Compound & Case & Functional & Remark & Integrated s spin density within the atom's PAW sphere [electrons] & on-site p spin magnetisation within the PAW radius [electrons] & d spin density integrated over the atom's PAW sphere [electrons] \\
\hline
Ga-Zn-O in the amorphous phase (Ga:Zn at. ratio 1:5) & Zn atom (neighbours O at 1.82, 1.87 and 2.02 Å; nearest metal Ga at 2.86 Å; 2.08 Å from the defect) at an O vacancy with one H 2.4 Å away (charge 0; as H on metal; the missing O was bonded to 1 Ga and 3 Zn; the metals nearest to the vacant site are Ga at 1.7 Å, Zn at 2.1 Å, Zn at 2.1 Å, Zn at 2.5 Å and Ga at 3.2 Å) & LAK on r2SCAN geometries & a learned potential made the glass; this form is never the stable one in HSE06 & -0.004 & 0.008 & 0.015 \\